DFT results

PBEsol run on BaSrPdAl [R3m], Ni substituting for Al, 1 in 7 finished: N(E) within ~0.4 eV of EF = 0.873 states/eV per atom
HSE06 run on InCu2Pt3 [C2/m], Pd dopant on a Pt site (next to 6 Cu, 2 In and 4 Pt), 1 out of 18 finished: N(E) within ~0.4 eV of EF = 0.260 states/eV per atom
r2SCAN run on 4H hexagonal silver, substitutional Ta (site 2 of 2), 1 out of 36 finished: N(E) within ~0.4 eV of EF = 0.340 states/eV per atom
HSE06 run on Y4SnBi2 [I-42d], Pb substituting for Sn, 1 in 4 finished: N(E) within ~0.4 eV of EF = 0.804 states/eV per atom
PBEsol run on Zr4C3P [R-3m], neutral N interstitial, 32-atom cell finished: N(E) within ~0.4 eV of EF = 0.198 states/eV per atom
PBEsol run on Pt2Rh2Ti3 [C2/m], Al dopant on a Pt site, 1 out of 8 finished: N(E) within ~0.4 eV of EF = 0.881 states/eV per atom
HSE12s run on CoTeS2 [R-3m], P dopant on a S site, with 25% phosphorus finished: N(E) within ~0.4 eV of EF = 0.286 states/eV per atom
r2SCAN run on mitrofanovite Pt3Te4, Rh dopant on a Pt site (next to 3 Pt and 3 Te), with 16.7% rhodium finished: N(E) within ~0.4 eV of EF = 0.364 states/eV per atom
AM05 run on Ni3Co2Si10 [I4/mmm], Al dopant on a Si site (site 3 of 3), with 5% aluminum (remark: doubtful) finished: N(E) within ~0.4 eV of EF = 0.213 states/eV per atom
WC run on AlNb3C [Cmcm] finished: N(E) within ~0.4 eV of EF = 0.468 states/eV per atom
r2SCAN run on Al2Ca6O [C2/m], neutral Al vacancy, 36-atom simulation cell finished: N(E) within ~0.4 eV of EF = 0.630 states/eV per atom
HSE06 run on Zn6Au3Ca2 [P31m] finished: N(E) within ~0.4 eV of EF = 0.345 states/eV per atom